Calculated properties

tetragonal ordered Mg0.75Zn0.25O [P4/mmm] by DFT-r2SCAN => mass density 4.46 g/cm^3, E_compound − E_competing phases 24 meV atom⁻¹, atomization energy per atom 4.86 eV atom⁻¹
tetragonal CsRb2Mg2Cl7 [I4/mmm] by r2SCAN+rVV10 => mass density 3.06 g/cm^3, E_compound − E_competing phases 5 meV atom⁻¹, atomization energy per atom 3.59 eV atom⁻¹
orthorhombic Na2LuBiTe4 [Imma] by r2SCAN+rVV10 => mass density 6.28 g/cm^3, E_compound − E_competing phases 8 meV atom⁻¹, atomization energy per atom 3.49 eV atom⁻¹
monoclinic K2InCr2HfS8 [C2/m] by DFT-r2SCAN => mass density 3.53 g/cm^3, E_compound − E_competing phases 67 meV atom⁻¹, atomization energy per atom 4.17 eV atom⁻¹, total density of states (TDOS) at E_F 0.43 per eV per atom
orthorhombic Mg2Zr6N9 [Cmcm] by DFT-r2SCAN => mass density 5.95 g/cm^3, E_compound − E_competing phases 5 meV atom⁻¹, atomization energy per atom 6.48 eV atom⁻¹, total density of states (TDOS) at E_F 0.08 per eV per atom
rhombohedral NiAl2Te4 [R-3m] by r2SCAN+rVV10 => mass density 5.18 g/cm^3, E_compound − E_competing phases 58 meV atom⁻¹, atomization energy per atom 3.60 eV atom⁻¹
ZrI2 [P63/mmc] by rev-vdW-DF2 => mass density 6.27 g/cm^3
Ag2GaAlO4 [P-3m1] by DFT-r2SCAN => mass density 6.80 g/cm^3, E_compound − E_competing phases 8 meV atom⁻¹, atomization energy per atom 4.74 eV atom⁻¹